* Ru3Be17 in Im-3, No. 204: r2SCAN average volume of ruthenium atoms by Bader partitioning 38.4 Å³, average volume of beryllium atoms by Bader partitioning 2.8 Å³
* YBO3 in Pnma, No. 62: r2SCAN average volume of yttrium atoms by Bader partitioning 12.5 Å³, average volume of boron atoms by Bader partitioning 1.5 Å³, average volume of oxygen atoms by Bader partitioning 15.3 Å³
* C14H9BrN2O2 in P2_1, No. 4: r2SCAN+rVV10 average volume of carbon atoms by Bader partitioning 10.0 Å³, average volume of hydrogen atoms by Bader partitioning 6.0 Å³, average volume of oxygen atoms by Bader partitioning 15.6 Å³, average volume of nitrogen atoms by Bader partitioning 15.2 Å³, average volume of bromine atoms by Bader partitioning 34.8 Å³
* Fe-1212 (Sr2YCu2FeO7) in Ima2, No. 46: r2SCAN+U average volume of strontium atoms by Bader partitioning 16.4 Å³, average volume of yttrium atoms by Bader partitioning 11.9 Å³, average volume of copper atoms by Bader partitioning 9.6 Å³, average volume of iron atoms by Bader partitioning 10.4 Å³, average volume of oxygen atoms by Bader partitioning 13.5 Å³